{"formula": "hydroxylated m-HfO₂(1̄11) with 2.3 terminal and 2.3 bridging OH groups per nm²", "case": "reaction O-SiH2(NEt2)* + H2O → O-SiH2(OH)* + HNEt2 (co-reactant's ligand exchange; following O-H* + SiH2(NEt2)2 → O-SiH2(NEt2)* + HNEt2; the grafted Si is bonded to one O of the surface), 1.31 nm² simulation cell", "xc": "transition-state theory on ωB97M-V//r2SCAN+rVV10", "remark": "r2SCAN+rVV10 missed its lab check on barriers; a higher saddle may lie on the way; the barrier may be largely the molecule's release from another site", "lg(r/s⁻¹) per free surface site, gas → TS, 1 Torr, 300 °C": 4.8, "lg(r/s⁻¹) per free surface site, gas → TS, 1 Torr, 400 °C": 4.3, "log10(k/s⁻¹) from the adsorbed state at 100 °C": 1.7, "log10(k/s⁻¹) from the adsorbed state at 200 °C": 4.2, "log10(k/s⁻¹) from the adsorbed state at 300 °C": 5.8, "log10(k/s⁻¹) from the adsorbed state at 400 °C": 6.9}